With r2SCAN, we obtain for RuZn13 (C2/m) a mean Bader charge on ruthenium atoms of -0.81 e and a mean Bader charge on zinc atoms of 0.06 e. Calculations on Sr3GeSe4 (Pmm2) with r²SCAN+rVV10 yield a principal EFG component V_zz at the Ge site of 4.91 ×10²¹ V/m², a η_Q(Ge) of 0.00, a magnitude of C_Q(Ge) of 23.2 MHz and a maximum germanium nuclear quadrupole resonance (NQR) frequency of 3.87 MHz. With r²SCAN+rVV10, we obtain for KAc2PaSe6 (R3) a principal EFG component V_zz at the K site of 1.08 ×10²¹ V/m², a η_Q(K) of 0.00, a magnitude of C_Q(K) of 1.58 MHz, a maximum potassium nuclear quadrupole resonance (NQR) frequency of 0.791 MHz, a principal EFG component V_zz at the Pa site of -4.12 ×10²¹ V/m² and a η_Q(Pa) of 0.00. Calculations on SrCaZnAs2 (Cmc21) with r²SCAN+rVV10 yield a single-crystal elastic constant C11 of 123 GPa, a single-crystal elastic constant C12 of 39.2 GPa, a single-crystal elastic constant C13 of 29.0 GPa, a single-crystal elastic constant C22 of 93.9 GPa, a single-crystal elastic constant C23 of 34.5 GPa and a single-crystal elastic constant C33 of 59.8 GPa. With r²SCAN+U, we obtain for Ba5Co5O14 (C2) a conduction-band effective mass along a of 4.7 mₑ and an effective electron mass in the b direction of 8.7 mₑ. Calculations on BaMgAl (I4/mmm) with r2SCAN yield a mean Bader charge on barium atoms of 1.03 e, a mean Bader charge on magnesium atoms of 1.19 e and a mean Bader charge on aluminum atoms of -2.21 e. Experimentally, KCN (cubic, Fm-3m) has a bulk modulus of 14.3 GPa (single crystal, 298 K, derived from single-crystal elastic constants). Calculations on KCN (Pmmn) with r2SCAN yield a bulk modulus K of 18 GPa. With r²SCAN+rVV10, we obtain for Sr3GeN (Pm-3m) a PDOS(E_F) of strontium 4d orbitals per eV per atom of Sr of 0.43, a PDOS(E_F) of germanium 4s orbitals per eV per atom of Ge of 0.008, a PDOS(E_F) of germanium 4p orbitals per eV per atom of Ge of 2.04 and a PDOS(E_F) of nitrogen 2p orbitals per eV per atom of N of 0.45.